Crystal & Symmetry & System & Functional & Remark & E$_f$ − E$_f$,min for Pt sites, Ni-rich limit bounded by zero native defect formation energy [eV] & E$_f$ − E$_f$,min for Pt sites, Si-rich limit bounded by zero native defect formation energy [eV] & E$_f$ − E$_f$,min for Pt sites at mid-range chemical potentials [eV] \\
\hline
NiSi$_2$ & Fm$\bar{3}$m, no. 225 & added Pt atom, occupying a Ni site after displacing its Ni atom & GGA-PBEsol & not checked against measurements; the real crystal may never be dilute in its defects & 2.00 & 3.03 & 2.32 \\